DFT results

DFT-r2SCAN gives Ge<sub>3</sub>PO<sub>4</sub>F<sub>3</sub> in P1, no. 1 a static dielectric constant ε<sub>0</sub> of 8.7.
DFT-r2SCAN predicts that CsRbLi<sub>2</sub>Sn<sub>2</sub>S<sub>4</sub> in Cm, no. 8 has a static dielectric constant ε<sub>0</sub> of 10.6.
DFT-PBEsol predicts that Cs<sub>3</sub>KH<sub>4</sub>O<sub>4</sub> in P1, no. 1 has a static dielectric constant ε<sub>0</sub> of 12.3.
r2SCAN+D3(BJ) predicts that In<sub>3</sub>GaTeS<sub>3</sub> in Pm, no. 6 (+1.5% (001) biaxial strain) has a static dielectric constant ε<sub>0</sub> of 17.6.